WZ AlAs, neutral arsenic self-interstitial (As_i), periodic cell with 36 atoms | GGA-PBEsol (remark: doubtful) | net spin magnetic moment per cell 0.500 μB | largest on-site spin moment 0.054 μB